Crystal; System; Theory; Remark; Infrared intensity (per cell, summed over both in-plane directions) [km/mol]
(101)-oriented alpha-cristobalite SiO2 with 4.9 Q3 Si-OH surface sites per nm²; "band of the rock of CH3 bonded to Si (mixed with the antisymmetric Si-C stretch of CH3 bonded to Si; the 2nd highest in wavenumber of 3 such; 2 modes per cell) at the reacting site before the step O-SiMe3* + AlCl3 → O-AlCl2* + SiMe3Cl (earlier: SiMe3(NMe2) binds at O-H and loses NMe2 as HNMe2), 1.6 nm² supercell"; DFT (PBEsol); "not checked against measurements; rough, from few k-points"; 71